{"formula": "clean TiN(100)", "case": "surface Ti atom (bonded to 5 N, and to C of the adsorbate; 0.1 Å below the adsorbate-free surface's top heavy atom; one of 2 alike) beside intact adsorbed AlMe3, at a coverage of 0.86/nm²", "xc": "PBEsol ΔSCF on r2SCAN+rVV10 geometries", "remark": "its lab check passed, but had no case like this; its calibration, in a metal, may not carry over", "core-level Ti 2p3/2 binding energy (from the Fermi level, calibrated to one measured line) [eV]": 454.82}
{"formula": "pristine C54 TiSi2(001)", "case": "surface Ti atom (bonded to 8 Si, and to Cl of the adsorbate; level with the adsorbate-free surface's top heavy atom; one of 3 alike) beside reacted SiHCl3 (split into Cl2HSi (on Si and Ti) and Cl (on Ti)), at a coverage of 0.64/nm²", "xc": "r2SCAN ΔSCF on r2SCAN+rVV10 geometries", "remark": "its lab check passed, but had no case like this; the thin slab distorts; the surface is metastable, as it has a lower form; its calibration, in a metal, may not carry over; other products may be lower", "core-level Ti 2p3/2 binding energy (from the Fermi level, calibrated to one measured line) [eV]": 453.93}